DFT results

At the r²SCAN level, Li6MgHf2Zr2N8 in R-3m shows an atomic volume of 10.3 Å3/atom.